First-principles data

r2SCAN run on Cu (copper) (Fm-3m), B interstitial, most stable site, B next to 6 Cu finished: shortest B-Cu distance = 1.95 Å, distance of B from the nearest ideal Cu site = 1.79 Å